Li4O(O2) (P-6m2)
functional: HSE06
calculated band gap: 4.80 eV

Mg4Zr13O30(2-21) slab (P1, no. 1)
functional: r2SCAN
surface energy: 1.13 J/m2

CuHg3O4 (P-4, no. 81), double counting: following, kelvin: 600
functional: r2SCAN+DMFT at 600 K
magnetic ions' share of the states at the poorer edge of the gap by DMFT, taken as 0 if there is no gap or a wide band sets it: 1 %

HgS (Pnma, no. 62), temperature: 900, bands: hse06, carriers: electrons, doping: 19
functional: strained cells' levels (r2SCAN, without spin-orbit coupling)
electrons' deformation potential: 2.9 eV

Bi2O3 (Fd-3m, no. 227)
functional: HSE06
calculated band gap: 3.92 eV
observed: Bi2O3 (phase not stated): band gap = 2.8 eV (n-type)

CaFeScO4 (P21/m, no. 11)
functional: r2SCAN+U
volume: 11.2 Å³/atom

Ca2AgNi2V2O8(AsO4) (Ibca, no. 73)
functional: r2SCAN+U
remark: the magnetic order is undecided
net magnetic moment: 0.00 μB/atom

hexagonal Sb2Te (P-3m1)
functional: r2SCAN+D4
formation energy: -0.01 eV/atom

CsKSb (Pnma, no. 62)
functional: r2SCAN
electronic permittivity by r2SCAN: 6.28

delafossite CuGaO2 (R-3m, no. 166), temperature: 300, mass of: Cu, mass: 7.0
functional: Boltzmann equation in r2SCAN, with Cu's mass set to 7
share of the lattice thermal conductivity that is tunnelling between modes at 300 K by the Boltzmann equation in r2SCAN, with one element's mass changed: 0.64 %
share of the heat-carrying phonons' scattering that is by four-phonon collisions at 300 K by the Boltzmann equation in r2SCAN, with one element's mass changed: 5.7 %
free path beyond which half of the heat is carried at 300 K by the Boltzmann equation in r2SCAN, with one element's mass changed: 163.6 nm
lattice thermal conductivity along a at 300 K by the Boltzmann equation in r2SCAN, with one element's mass changed: 29.42 W/(m K)
lattice thermal conductivity along b at 300 K by the Boltzmann equation in r2SCAN, with one element's mass changed: 29.42 W/(m K)
lattice thermal conductivity along c at 300 K by the Boltzmann equation in r2SCAN, with one element's mass changed: 42.02 W/(m K)

AgMgF5 (Imma, no. 74)
functional: HSE06
calculated band gap: 3.45 eV

Mn4CoNi3 (Im-3m, no. 229)
functional: r2SCAN
density: 7.70 g/cm³
energy above competing phases: -8 meV/atom
cohesive energy: 4.24 eV/atom
states at Fermi level: 0.17 per eV per atom